Compound; System; Theory; Remark; Result
bare TiN(100); "reaction [C6H5N]H* + AlHMe2 → [C6H5N]AlHMe* + CH4 (AlHMe2 = hydridodimethylaluminium) at a full inhibitor layer of aniline (bound by aniline → C6H6N* + ½ H2; 4.5 per nm²), 1.78 nm² cell"; r²SCAN+rVV10; -; "Bader charge on the reacting N atom in the transition state -1.55 e; Bader charge on the reacting H atom in the transition state 0.35 e; Bader charge on the reacting Al atom in the transition state 2.44 e; Bader charge on the reacting C atom in the transition state -0.53 e"
AlN(0001), with NH2 on three in four of the top Al atoms and NH3 on the rest, carrying the product of RuCpEt(CO)2 → Ru(C5H5)Et(CO)* + CO; reaction Ru(C5H5)Et(CO)* + H2 → Ru(C5H5)Et(CO)(H2) (which leaves the surface, with the co-reactant's H-H bond parted), 1.00 nm² supercell; r²SCAN+rVV10; "the polar slab has an unscreened field; the precursor's own reaction is doubtful"; "Bader charge on the reacting N atom in the transition state -1.52 e; Bader charge on the reacting Ru atom in the transition state 0.77 e"
bare TaN(100) (cubic, distorted); "reaction Mo(cht)(CO)3 → MoC10H8O3* (in which its C bonds to the surface's N; Mo(cht)(CO)3 = tricarbonyl(cycloheptatriene)molybdenum), 1.54 nm² supercell"; r²SCAN+rVV10; "a structure isn't fully relaxed; the ideal slab's distortion is peculiar to this cell"; "Bader charge on the reacting N atom in the transition state -1.56 e; Bader charge on the reacting C atom in the transition state 0.40 e"
amorphous Si3N4 with 4.3 NH2 and 4.3 NH per nm²; "reaction N-H* + Ru(EtCp)2 → N-Ru(EtCp)* + EtCpH (Ru(EtCp)2 = bis(ethylcyclopentadienyl)ruthenium) at a full inhibitor layer of pinacolborane (bound by HBpin + H* → BC6H12O2* + H2; 1.7 per nm²), less one molecule per cell,, 1.16 nm² cell"; r²SCAN+rVV10; "one patch of a glass that a learned potential made; the slab has a lower form"; "Bader charge on the reacting N atom in the transition state -1.62 e; Bader charge on the reacting H atom in the transition state 0.29 e; Bader charge on the reacting Ru atom in the transition state 0.80 e; Bader charge on the reacting C atom in the transition state -0.16 e"
dried amorphous SiO2, with strained, exposed Si and 1.4 free OH per nm²; "reaction [C6H5N]H* + Ru(EtCp)2 → [C6H5N]Ru(EtCp)* + EtCpH (Ru(EtCp)2 = bis(ethylcyclopentadienyl)ruthenium) at a full inhibitor layer of aniline (bound by aniline → C6H6N* + H*; 1.4 per nm²), 1.45 nm² cell"; r²SCAN+rVV10; "one patch of a glass that a learned potential made; the slab has a lower form"; "Bader charge on the reacting N atom in the transition state -1.60 e; Bader charge on the reacting H atom in the transition state 0.34 e; Bader charge on the reacting Ru atom in the transition state 0.74 e; Bader charge on the reacting C atom in the transition state -0.17 e"
aminated monoclinic HfO2(001) with 3.8 × 10¹⁴ cm⁻² bridging NH2 and 3.8 × 10¹⁴ cm⁻² bridging OH; reaction N-H* + HfCl4 → N-HfCl3* + HCl, 1.06 nm² supercell; r²SCAN+rVV10; the slab has a lower form; "Bader charge on the reacting N atom in the transition state -1.56 e; Bader charge on the reacting H atom in the transition state 0.37 e; Bader charge on the reacting Hf atom in the transition state 2.54 e; Bader charge on the reacting Cl atom in the transition state -0.46 e"